Computed values

orthorhombic Bi1 O6 Pd2 Tl1 (space group Cccm, orthorhombic)
functional: r2SCAN+rVV10
net magnetization: 0.00 Bohr magnetons per atom

tetragonal Ga1 O4 Ta1 (space group I41md, tetragonal)
functional: r2SCANh
net magnetization: 0.00 Bohr magnetons per atom

trigonal Ge2 Sr1 Zn2 (space group P-3m1, trigonal)
functional: r2SCAN meta-GGA
G: 15 GPa
elastic modulus (E): 42 GPa

Zr3Mo2Si3 (space group P63/mcm), no spin
functional: DFT (PBE)
density: 6.68 g/cm³
E_coh per atom: 6.33 eV/atom
total DOS at the Fermi energy: 0.43 per eV per atom

orthorhombic Cs2 F6 He1 Si1 (space group Immm, orthorhombic)
functional: r2SCAN0
calculated direct band gap: 10.26 eV
density: 3.52 g/cm³
formation energy with respect to competing phases: 53 meV/atom

hexagonal Er1 Pt1 Sn1 (space group P-62m, hexagonal)
functional: DFT (PBE)
G: 54.3 GPa
elastic modulus (E): 140 GPa

monoclinic Li3 Ni4 O8 (space group C2, monoclinic)
functional: r2SCAN+U
formation enthalpy: -1.34 eV/atom

rhombohedral Cr4 Fe9 Mg3 O24 (space group R3, rhombohedral)
functional: r2SCAN meta-GGA
net magnetization: 0.20 Bohr magnetons per atom

orthorhombic Ca1 Pd1 Te1 (space group Pnma, orthorhombic)
functional: DFT (PBE)
V/N: 23.4 Å³ per atom

monoclinic Mn1 N3 P1 Zn1 (space group P21, monoclinic)
functional: r2SCAN+rVV10
V/N: 10.7 Å³ per atom

YBO3 (space group R-3c), temperature: 1200
functional: PET-MAD corrected by r2SCAN
mean linear thermal expansion coefficient from 300 to 1200 K by molecular dynamics with a DFT-corrected potential: 4.4 ppm/K
α_max − α_min among the a, b and c axes (300 K to 1200 K, MD, DFT-corrected potential): 14.1 ppm/K
magnitude of the average coefficient of linear thermal expansion between 300 and 1200 K: 4.4 ppm/K

orthorhombic Bi1 Br1 Lu4 O4 (space group Imma, orthorhombic), gap: HSE06, wavelength: 589, thickness: 500
functional: r2SCAN with independent particles and HSE06's gap, at long wavelengths
static refractive index in the independent-particle approximation: 2.69
zero-frequency birefringence at the independent-particle level: 0.434

PtICl (space group P-1)
functional: r2SCAN+rVV10
formation enthalpy: -0.34 eV/atom

orthorhombic Br3 Li2 Rb1 (space group Cmc21, orthorhombic)
functional: r2SCAN meta-GGA
net magnetization: 0.00 Bohr magnetons per atom

monoclinic Cl4 Er1 Na1 (space group P2/c, monoclinic)
functional: r2SCAN meta-GGA
remark: 4f moments left out
net magnetization: 0.00 Bohr magnetons per atom

cubic N1 Tl1 Y3 (space group Pm-3m, cubic)
functional: DFT (PBE)
formation enthalpy: -0.97 eV/atom